First-principles data

Q: What does DFT-PBE give for Ti6NbMoCo16 [I-42m] (remark: doubtful: it includes the strain energy of another functional's geometry)?
A: The ΔH_mix relative to Ti3NbCo8 (P-4m2) and Ti3MoCo8 (P-4m2) is -1.038 meV per atom.

Task: estimate the DFT-PBEsol result for a N substitutional on O (NO) in rutile-type ZrO2 (sublattice concentration 1/16).
Answer: substitution energy E_sub 5.5 eV

Task: estimate the DFT-PBE result for neutral Te on the Se site (TeSe) in Zn4TeSe3 [P-43m] (32-atom supercell, elemental reference states).
Answer: defect formation enthalpy ΔHf 0.5 eV

Q: What does MACE-MPA-0 (machine-learned potential) give for a (10-10) slab of NbSiC2 [P6_3mc] (film 8.2 angstroms in thickness)?
A: The surface energy γ is 1.5 J/m^2.

Q: What does SCAN give for a (11-20) slab of Cd2SSe [P3m1] (film 8.4 angstroms in thickness)?
A: The IP is 6.2 eV.

Q: What does DFT-PBEsol give for a (010) slab of SnCa2Ge [Amm2] (film 9.3 angstroms in thickness)?
A: The work function Φ is 3.5 eV.

Task: estimate the PBE+D3 result for α-SnO [P4/nmm].
Answer: density of states N(E) averaged over approximately EF ± 0.2 eV 0.036 states/eV per atom

Task: estimate the PBE0@PBE result for a freestanding sheet of Ga3In3Se4Te2.
Answer: IP 6.4 eV

Task: estimate the DFT-PBE result for CuPt-ordered GaInP2.
Answer: calculated maximum bandgap in the neighbourhood of the Fermi energy 0.535 eV and calculated HOMO-LUMO energy gap ΔEHL 0.535 eV
As measured, it has a band gap of 1.85 eV (CuPt-ordered, 298 K, ordered alloy, smallest gap observed).

Task: estimate the DFT (r2SCAN) result for a (111) slab of auricupride (AuCu3) (film 11.0 angstroms in thickness).
Answer: work function Φ 4.9 eV

Task: estimate the PET-MAD-S 1.6 (machine-learned potential) result for the (110) surface of Zr3Si [P42/n] (7.7 Å film).
Answer: surface energy γ 1.9 J/m^2

Q: What does SCAN give for a (100) slab of Ga2InSb3 [I-4m2] (film 8.9 angstroms in thickness)?
A: The IP is 4.6 eV.

Task: estimate the PBE+rVV10L result for NaSbSe2 [Fd-3m] (remark: doubtful: it includes the strain energy of another functional's geometry).
Answer: heat of formation -0.6 eV atom⁻¹

Task: estimate the DFT-PBEsol result for a vanadium substitutional on Mo in MoWO6 [P4/n] (sublattice concentration 1/4) (remark: doubtful: the moment doesn't fit the electron count, so bands are partly filled on this k-mesh).
Answer: calculated HOMO-LUMO energy gap ΔEHL 0.000 eV

Task: estimate the DFT (LDA) result for a Zr substitutional on Ti (ZrTi) in WTiCN [P3m1] (11.1% Zr substitution) (remark: doubtful).
Answer: total spin moment per cell 0.011 Bohr magnetons

Task: estimate the PW91 result for a (0001) slab of α-quartz SiO2 [P3_221] (film 12.7 angstroms in thickness).
Answer: electron affinity (EA) 4.5 eV
As measured, SiO2 (amorphous) has an electron affinity of 0.9 eV (300 K, approximate).

Task: estimate the PBE0@PBE result for a (010) slab of SiGe2N4 [P2_1/m] (film 6.0 angstroms in thickness).
Answer: calculated minimum direct energy gap 3.339 eV

Q: What does PBE0@PBE give for a Bi substitutional on Y (BiY) (site 1 of 2) in AlY2LaO6 [R3] (sublattice concentration 1/6)?
A: The calculated maximum bandgap in the neighbourhood of the Fermi energy is 5.192 eV and the calculated HOMO-LUMO energy gap ΔEHL is 5.192 eV.

Task: estimate the DFT-PBE result for In6C3TeS2 [Cm].
Answer: calculated VBM–CBM gap 0.0 eV

Task: estimate the DFT-PBEsol result for LaNi2Ge2 [I4/mmm].
Answer: density of states N(E) averaged over approximately EF ± 0.4 eV 0.752 states/eV per atom

Q: What does LDA (VWN) give for Hg3Li [P6_3/mmc]?
A: The density of states N(E) averaged over approximately EF ± 0.2 eV is 0.294 states/eV per atom.

Q: What does DFT (r2SCAN) give for a (010) slab of AlGaY2N4 [Cm] (film 3.5 angstroms in thickness)?
A: The calculated VBM–CBM gap is 2.1 eV.

Q: What does DFT-PBEsol give for GaIn4Sb5 [Imm2]?
A: The modulus of rigidity (Hill average) is 22.46 GPa, the VRH-averaged elastic modulus E is 57.84 GPa, the ν_VRH is 0.288, the estimated Vickers hardness (empirical correlation) is 3.391 GPa, the isotropic aggregate VP is 3.631 km/s and the transverse sound velocity vt of the polycrystalline aggregate is 1.983 km/s.

Q: What does DFT-PBE give for a (11-20) slab of hexagonal WN [P-6m2] (film 4.3 angstroms in thickness)?
A: The mean nearest-neighbor separation is 2.114 Å, the slab thickness d between the centres of the outermost atoms is 2.707 Å and the minimum nearest-neighbour distance is 2.088 Å.

Q: What does r2SCAN+rVV10 give for a neutral B interstitial (B_i) in BN [P-6m2] (supercell of 36 atoms)?
A: The total spin moment per cell is 1 Bohr magnetons and the largest local magnetic moment (spin contribution) is 0.278 Bohr magnetons.

Q: What does DFT (r2SCAN) give for Ga4AlP5 [R3m] (remark: doubtful: it includes the strain energy of another functional's geometry)?
A: The heat of formation is -0.6 eV atom⁻¹.

Task: estimate the revPBE+D3(BJ) result for a sheet of As2Se3 [C2/m] (1 layer).
Answer: directional harmonic mean hole mass ⟨1/mh*⟩⁻¹ 0.404 mₑ

Q: What does PBE+D3(BJ) give for a neutral Sb vacancy (VSb) in a sheet of BiSbSeTe2 (supercell of 35 atoms)?
A: The total spin moment per cell is 0.954 Bohr magnetons and the largest local magnetic moment (spin contribution) is 0.049 Bohr magnetons.

Task: estimate the DFT (LDA) result for a N substitutional on C (NC) in Si2CO6 [C2] (sublattice concentration 1/4).
Answer: largest local magnetic moment (spin contribution) 0.222 Bohr magnetons

Task: estimate the DFT-PBE result for a (110) slab of AlBAs2 [C2/m] (film 10.5 angstroms in thickness).
Answer: mean nearest-neighbor separation 2.077 Å, slab thickness d between the centres of the outermost atoms 10.06 Å and minimum nearest-neighbour distance 1.934 Å

Q: What does PBE+D3(BJ) give for NbBiS2Se2 [Pm]?
A: The heat of formation is -0.6 eV atom⁻¹.

Q: What does DFT-PBEsol give for a (110) slab of Pb3S2Se [I4/mmm] (film 6.0 angstroms in thickness)?
A: The electron affinity (EA) is 3.0 eV.